DD-PBE0 on HSE06 geometries run on monoclinic HfO2 (space group P21/c), C on O's site next to Y on Hf's site, charge +2, spin 1/2, on the O site with 3 Hf at a mean 2.08 Å, about C1 symmetry, nucleus: O with 4 Hf at 2.12 to 2.28 Å, 2.56 Å from the atom with the most spin finished: isotropic ¹⁷O hyperfine coupling a = -9.09 MHz, axial ¹⁷O hyperfine coupling b (A∥ = a + 2b) = -2.69 MHz, quadrupole coupling eQVzz/h of ¹⁷O = -1.15 MHz, net spin on the atom (in its Voronoi cell) = 0.021 electrons
optB86b-vdW run on bilayer of H-WSeTe (Se-W-Te from the bottom) in AbA CbC stacking, stacking listed bottom to top, anions in uppercase (remark: not checked against measurements; sensitive to the choice of valence shells) finished: energy relative to AbA BaB stacking = 34.39 meV per unit cell, interlayer spacing between the facing atomic planes = 3.455 Å
G0W0 from r2SCAN + r2SCAN relaxation energies run on cubic ordered In0.25Al0.75P (space group P-43m), Pt(Al), alloy with an ordered atomic arrangement (remark: spin-orbit coupling matters here, and is left out; less sure for a partly filled d or f shell; the host's gap may be too narrow; not converged with the cell's size; not checked against measurements) finished: transition level above valence band (+1/0) = 0.80 eV, transition level above valence band (0/-1) = 1.42 eV, transition level above valence band (-1/-2) = 2.13 eV
r2SCAN-D4/SMD//B3LYP-D4 run on Si–N bond cleavage by F⁻ in the silicon nitride cluster model SiF3-NHSiH3 in aqueous solution, plus 4 explicit H2O, etchant conc. 1 M, proceeding associatively on a path other than the lowest found (remark: this method missed its lab check; ωB97M-V's Si-N barriers are far below those from measured etch rates) finished: Gibbs energy barrier at 25 °C (largest rise from the reactants or any minimum reached first) = 34.9 kJ/mol
r2SCAN+rVV10 run on monoclinic (P21/c) HfO2 with Sc on 6.25% of the cation sites and P on 6.25% of the cation sites, stress-free, one quasi-random Hf28Sc2P2O64 cell (remark: not checked against measurements) finished: energy relative to the polar Pca21 phase = -57.9 meV per formula unit
r2SCAN+rVV10//rev-vdW-DF2 run on reaction CoCp(CO)2(g) + 5 NH3(g) → Co(s) + 5 HCN(g) + 2 CO(g) + 15/2 H2(g) (remark: this method missed its lab check, putting depositions too far uphill) finished: electronic reaction energy = 12.85 eV, reaction free energy with each gas at 1 bar (200 °C) = 5.48 eV, reaction free energy with each gas at 1 bar (300 °C) = 4.33 eV, reaction free energy with each gas at 1 bar (400 °C) = 3.17 eV
HSE06 run on ordered Hf0.5Zr0.5O2 (space group Pc), Ti(Hf)–H(i), polar orthorhombic phase, Hf and Zr in alternate (001) planes, charge -3, spin 1, about C1 symmetry, nucleus: Zr with 7 O at 2.07 to 2.34 Å, 3.4 Å from the atom with the most spin (remark: not checked against measurements) finished: quadrupole coupling eQVzz/h of ⁹¹Zr = 21.0 MHz, field-gradient asymmetry η = 0.85
r2SCAN run on one added water molecule (whole or as two hydroxyls) in amorphous In-Zn oxide (In:Zn = 2:1), at a site beside a void where it rests at charge 0 as two hydroxyls, with O bonded to In at 2.26 Å, In at 2.27 Å, In at 2.31 Å, and O bonded to Zn at 1.99 Å, In at 2.18 Å, Zn at 2.25 Å, Fermi level at the conduction band minimum, against water vapour (remark: a learned potential made the glass; not checked against measurements, and a related check on crystals missed; without dispersion; one site in one model) finished: formation energy (charge 0) = -1.92 eV